Calculated properties

Pd$_{8}$CuGe$_{2}$ (Immm, orthorhombic), (001) face, thickness t = 5.7 Å
functional: DFT-HSE06
remark: doubtful: it includes the strain energy of another functional's geometry
surface energy: 1.4 J/m²

Li$_{4}$CuNCl$_{2}$ (Immm, orthorhombic), (100) face, thickness t = 9.0 Å
functional: PET-MAD-S 1.6+D3(BJ) (machine-learned potential)
surface energy: 1.1 J/m²

HfTaN$_{2}$ (P-3m1, trigonal), (10-10) face, thickness t = 7.7 Å
functional: DFT-PBEsol
surface energy: 1.9 J/m²

La$_{9}$Ga$_{4}$ (I4/m, tetragonal), (101) face, thickness t = 14.0 Å
functional: DFT-r2SCAN
surface energy: 0.9 J/m²

Ba$_{2}$PtAl$_{2}$ (R-3m, rhombohedral), (11-20) face, thickness t = 8.6 Å
functional: DFT-HSE06
remark: doubtful: it includes the strain energy of another functional's geometry
surface energy: 0.6 J/m²

Ca2AsI (R-3m), (11-20) surface, 10.8 Å film
functional: DFT-HSE06
surface energy: 0.7 J/m²

LaCoSb2 (P4/nmm), (101) surface, 11.9 Å film
functional: DFT-r2SCAN
surface energy: 0.8 J/m²

Ca4Ag2InGa (R-3m), (11-20) surface, 13.0 Å film
functional: PET-MAD-S 1.6 (machine-learned potential)
surface energy: 0.7 J/m²

NpI3 (P63/m), (0001) surface, 6.8 Å film
functional: optPBE-vdW
remark: not the ground state; doubtful: it includes the strain energy of another functional's geometry
surface energy: 0.3 J/m²

Y$_{2}$Pd$_{2}$Cu$_{3}$ (C2/m, monoclinic), (100) face, thickness t = 8.9 Å
functional: PET-OMat-S (machine-learned potential)
surface energy: 1.1 J/m²

RhAl3 (P63/mmc), (11-20) surface, 8.5 Å film
functional: DFT-r2SCAN
surface energy: 1.3 J/m²

YScPt (P-62m, hexagonal), (10-10) face, thickness t = 6.1 Å
functional: DFT-HSE06
remark: doubtful: it includes the strain energy of another functional's geometry
surface energy: 1.3 J/m²

FeRh$_{5}$Ga$_{4}$ (P4/mmm, tetragonal), (110) face, thickness t = 8.4 Å
functional: PET-OMat-S (machine-learned potential)
surface energy: 1.3 J/m²

PbF$_{3}$ (Fm-3m, cubic), (001) face, thickness t = 13.5 Å
functional: DFT (LDA)
remark: doubtful: it includes the strain energy of another functional's geometry
surface energy: 0.2 J/m²

Ag4Al3 (R3m), (11-20) surface, 5.8 Å film
functional: PET-OMAD-S (machine-learned potential)
surface energy: 1.1 J/m²

HfZr$_{2}$SiC$_{4}$ (P3m1, trigonal), (11-20) face, thickness t = 3.4 Å
functional: DFT-HSE06
surface energy: 1.2 J/m²

YPdNiIn (F-43m), (110) surface, 9.3 Å film
functional: DFT-PBEsol
surface energy: 1.1 J/m²

KAuBr3 (C2/m), (100) surface, 16.2 Å film
functional: DFT-PBEsol
surface energy: 0.1 J/m²

Ta$_{4}$Ru (I4/m, tetragonal), (100) face, thickness t = 10.8 Å
functional: PET-MAD-S 1.6 (machine-learned potential)
surface energy: 2.8 J/m²

BaIrGaO$_{6}$ (P312, trigonal), (11-20) face, thickness t = 10.4 Å
functional: DFT-HSE06
remark: doubtful: it includes the strain energy of another functional's geometry
surface energy: 0.5 J/m²

Fe2P2O7 (C2/m), (010) surface, 4.0 Å film
functional: DFT-PBEsol
surface energy: 0.6 J/m²

La$_{4}$Cu$_{2}$O (I4/mmm, tetragonal), (100) face, thickness t = 4.9 Å
functional: DFT-PBEsol
surface energy: 0.9 J/m²

Rb$_{2}$LiIrH$_{6}$ (P-3m1, trigonal), (11-20) face, thickness t = 5.9 Å
functional: DFT-HSE06
surface energy: 0.3 J/m²

V$_{2}$WSi$_{2}$ (P4/mbm, tetragonal), (100) face, thickness t = 19.3 Å
functional: N12
remark: doubtful: it includes the strain energy of another functional's geometry
surface energy: 2.9 J/m²